First-principles data

We ran GGA-PBEsol on Mo_W at the 1/2⟨111⟩ edge dislocation in W (tungsten) in Im-3m (b = 1/2⟨111⟩, line direction ⟨112⟩, slip plane (110), defect spacing of 7.7 Å along the line) and found that its distance of the lowest-energy site from the dislocation core centre is 1.2 Å.

We ran r2SCAN on HSE06 geometries on manganese replacing zirconium (MnZr) in monoclinic zirconia (charge -1, spin 2, about C1 symmetry, nucleus: O with 2 Zr at 2.00 to 2.08 Å and 1 Mn at 2.18 Å, 2.18 Å from the atom with the most spin) and found that its ¹⁷O C_Q is -1.15 MHz and its Voronoi atomic spin population ρ is 0.064 electrons.